Simulation summary

[transition-state theory on HSE06-D3(BJ)//r²SCAN+rVV10] HfO₂ (amorphous, 6.7 surface F per nm²), reaction HfCl4 → HfCl3* + Cl* at a full inhibitor layer of aniline (bound by aniline → aniline*; 3.3 per nm²), surface cell area 1.19 nm², p = 10 Pa (remark: not checked against measurements; a surface atom is drawn up, over an unknown barrier; from a constrained structure, not a true saddle; one patch of a glass that a learned potential made; the product can fall back, so it assumes a further step that takes 1 s; the slab has a lower form; the true top may be higher; with estimated vibrations): log10 of the net rate per site in s⁻¹, ignoring competing reactions (150 °C) = -5.8, log10 of the net rate per site in s⁻¹, ignoring competing reactions (250 °C) = -7.4, log10 of the net rate per site in s⁻¹, ignoring competing reactions (350 °C) = -8.4
[rev-vdW-DF2//r²SCAN+rVV10] bare TiN(100), reaction AlHMe2 → C2H6Al* + H* (by C-H scission, on the surface's metal atoms; AlHMe2 = hydridodimethylaluminium) at a full inhibitor layer of aniline (bound by aniline → C6H6N* + ½ H2; 4.5 per nm²), 1.78 nm² cell (remark: not checked against measurements; an unconfirmed saddle): transition-state energy (relative to the separated reactants) = 2.05 eV, activation barrier (from the adsorbed state) = 2.50 eV, shift of the transition-state energy by the inhibitor (inhibited less uninhibited surface, each at its best site) = 2.43 eV
[optB88-vdW//r²SCAN+rVV10] amorphous SiO₂ with 4.1 OH/nm², reaction O-H* + Ni(dmap)2 → O-Ni(dmap)* + Hdmap (Ni(dmap)2 = bis(1-dimethylamino-2-propoxo)nickel) at a full inhibitor layer of (dimethylamino)trimethylsilane (bound by SiMe3(NMe2) + H* → SiC3H9* + C2H7N; 2.8 per nm²), simulation cell cross-section 1.45 nm² (remark: not checked against measurements; from a constrained structure, not a true saddle; its electronic state is in doubt; one patch of a glass that a learned potential made; the slab has a lower form): transition-state energy (relative to the separated reactants) = 2.47 eV, shift of the transition-state energy by the inhibitor (inhibited less uninhibited surface, each at its best site) = 4.16 eV